First-principles data

Task: estimate the PBEsol result for monoclinic RbCsZn2AsP [C2/m].
Answer: volume 27.6 Å³/atom

Task: estimate the PET-OMAD-S (machine-learned potential) result for α-MgH2 [P4_2/mnm].
Answer: bulk modulus 53 GPa
In experiments on it, the bulk modulus is 45 GPa (TiO2 type).

Q: What does r2SCAN give for tetragonal YLuTaAsO8 [I-4m2]?
A: The static dielectric constant is 10.9.

Task: estimate the rVV10 result for CaClI [C2/m] (-1.5% uniaxial strain along [001]).
Answer: volume 33.8 Å³/atom

Q: What does PET-OMat-S (machine-learned potential) give for trigonal LiRhSe2 [P-3m1]?
A: The shear modulus (Hill average) is 29.14 GPa, the Young's modulus (Hill average) is 74.25 GPa, the elastic constant C11 is 124.6 GPa, the elastic constant C12 is 42.25 GPa, the elastic constant C13 is 36.11 GPa and the elastic constant C33 is 55.95 GPa.

Q: What does r2SCAN give for Sc4ZrHg [P4/mmm]?
A: The lattice constant a is 3.245 Å, the lattice constant c is 13.37 Å, the density is 5.565 g/cm³, the mean distance to the nearest neighbour is 3.125 Å and the mean distance from Hg to its 8 nearest neighbours is 3.043 Å.

Task: estimate the PBEsol result for trigonal In2GaAl3P6 [P31m].
Answer: volume 21.9 Å³/atom

Task: estimate the LDA result for tetragonal SrAuCuGe2 [I-4m2].
Answer: volume 19.0 Å³/atom

Task: estimate the HSEsol result for trigonal NiPtSn2 [P-3m1] (remark: without LO-TO splitting).
Answer: highest zone-center phonon frequency 254 cm-1

Q: What does SevenNet-l3i5 (machine-learned potential) give for hexagonal Ti4C2PS [P-6m2] (remark: without LO-TO splitting)?
A: The highest zone-center phonon frequency is 590 cm-1.

Q: What does GAM give for orthorhombic LaYRu2Ge2Si4 [Amm2]?
A: The formation energy is -0.53 eV/atom.

Q: What does PBEsol give for rhombohedral YAsO3 [R3m]?
A: The computed smallest direct gap is 4.431 eV.

Task: estimate the r2SCAN result for rhombohedral Na2HfSO6 [R-3].
Answer: volume 10.0 Å³/atom

Task: estimate the LC-ωPBE result for rhombohedral InGaZnO4 [R3m] (ε = -4.5% along [11-20], all other strain components zero).
Answer: computed band gap 8.61 eV
As measured, unstrained InGaZnO4 (R-3m) has a band gap of 3.5 eV (single crystal).

Task: estimate the r2SCAN result for tetragonal SnCdSeTe [P4mm].
Answer: formation energy -0.42 eV/atom

Q: What does r2SCAN give for InRu2Al3 [P4/mmm]?
A: The density is 7.282 g/cm³, the mean distance to the nearest neighbour is 2.607 Å, the lattice constant a is 3.122 Å, the lattice constant c is 9.306 Å and the mean distance from the In site to its 14 nearest neighbours is 3.029 Å.

Task: estimate the r2SCAN result for cubic RbCdIrH6 [F-43m].
Answer: volume 11.8 Å³/atom

Task: estimate the Stillinger-Weber (force field) result for trigonal Cd3ZnSe2Te2 [P3m1].
Answer: lowest optical phonon at the zone centre (negative if imaginary) 40.92 cm⁻¹

Q: What does r2SCAN give for tetragonal Co8RhPt [P4/m]?
A: The density of states within about 0.4 eV of the Fermi level is 0.856 states/eV per atom, the spin polarisation near the Fermi level is -68.32 %, the highest zone-centre vibration of the computed cell is 245.8 cm⁻¹, the largest spin moment on one atom is 2.028 μB and the energy of mixing from Co4Pt and Co4Rh in the I4/m structure is 1.608 meV/atom.

Task: estimate the PBEsol result for Ag6P2O6SeS [R3].
Answer: hole mass (harmonic mean over directions) 0.773 m_e

Q: What does BEEF-vdW give for HfPd2Cu [P4/mmm]?
A: The volume is 16.0 Å³/atom.

Q: What does r2SCAN+D3(BJ)-ATM+SOC give for trigonal KLuSe2 [P-3m1]?
A: The volume is 27.7 Å³/atom.

Q: What does PBEsol+DMFT give for trigonal V4As2CN [P-3m1] (at the lattice parameters of V4Au2CN)?
A: The largest lasting moment of a d shell in the paramagnet is 0.491 μB, the largest instantaneous moment of a d shell is 1.921 μB and the mass enhancement of the quasiparticles is 1.415.

Task: estimate the r2SCAN+SOC result for damiaoite (PtIn2) (+0.75% axial strain in the [110] direction).
Answer: computed band gap 0.00 eV